Calculated properties

monoclinic Ag2CO3, uniaxially strained by -2.4% along [010]
functional: DFT-PBEsol
remark: doubtful
hole mass (harmonic mean over directions): 1.068 m_e

Nb2GeO6 in P-3m1, trigonal
functional: DFT-PBEsol
hole mass (harmonic mean over directions): 1.529 m_e

As4P3Cl3 in Pc, monoclinic, biaxially strained by +2.25% in the (001) plane, cell otherwise fixed
functional: PBE+D3
hole mass (harmonic mean over directions): 1.780 m_e

ordered ZnSn0.5Ge0.5O3 in R3, rhombohedral
functional: DFT-PBE
hole mass (harmonic mean over directions): 2.339 m_e

ordered W0.75Mo0.25S2 in Imm2, orthorhombic, uniaxially strained by -1% along [100]
functional: PBE+D3(BJ)
hole mass (harmonic mean over directions): 0.675 m_e
energy relative to the unstrained cell: 1.392 meV/atom
uniaxial stress, positive in tension: -2.457 GPa

LaScS3 in P3m1, trigonal
functional: DFT-r2SCAN
remark: doubtful
hole mass (harmonic mean over directions): 0.550 m_e

β-Sn3N4
functional: rSCAN
remark: doubtful
hole mass (harmonic mean over directions): 2.626 m_e

ZrSiO4 in P21, on the lattice of ZrTiO4
functional: PW91
remark: doubtful
hole mass (harmonic mean over directions): 2.022 m_e